First-principles data

Compound; Space group; System; Theory; Remark; Result
alpha-quartz SiO2; P3_221; B-for-Si substitution adjacent to an As-for-Si substitution, charge -1, spin 1/2, about C1 symmetry, nucleus: O with 1 Si at 1.61 Å and 1 As at 1.75 Å, 1.75 Å from the atom with the most spin; PBEsol on HSE06 geometries; this charge is never the stable one; "isotropic ¹⁷O hyperfine coupling a -28.3 MHz; axial ¹⁷O hyperfine coupling b (A∥ = a + 2b) -7.64 MHz; quadrupole coupling eQVzz/h of ¹⁷O -7.18 MHz; net spin on the atom (in its Voronoi cell) 0.045 electrons"
monoclinic HfO2; P2_1/c; C interstitial, charge -1, spin 1/2, about C1 symmetry, nucleus: O with 3 Hf at 2.03 to 2.15 Å, 2.65 Å from the atom with the most spin; DD-PBE0 on HSE06 geometries; this charge is never the stable one; "isotropic ¹⁷O hyperfine coupling a -14.1 MHz; axial ¹⁷O hyperfine coupling b (A∥ = a + 2b) -5.95 MHz; quadrupole coupling eQVzz/h of ¹⁷O 1.06 MHz; net spin on the atom (in its Voronoi cell) 0.038 electrons"
monoclinic InGaZnO4; P2/m; Ag-for-Ga substitution, Ga and Zn ordered in rows, charge +1, spin 1/2, about Cs symmetry, nucleus: O with 2 Ga at 1.89 to 1.91 Å and 1 Zn at 2.02 Å, 2.62 Å from the atom with the most spin, mean of 2 alike; r2SCAN on HSE06 geometries; in a test radical the isotropic part was over 25% off the all-electron value; "isotropic ¹⁷O hyperfine coupling a -3.90 MHz; axial ¹⁷O hyperfine coupling b (A∥ = a + 2b) -6.60 MHz"
alpha-Al2O3; -; O-site vacancy adjacent to a C-for-Al substitution, charge 0, spin 1/2, about C1 symmetry, nucleus: O with 1 C at 1.47 Å and 3 Al at 1.90 to 2.21 Å, 1.47 Å from the atom with the most spin; r2SCAN on HSE06 geometries; "this charge is never the stable one; in a test radical the isotropic part was over 25% off the all-electron value"; "isotropic ¹⁷O hyperfine coupling a -18.0 MHz; axial ¹⁷O hyperfine coupling b (A∥ = a + 2b) -8.65 MHz"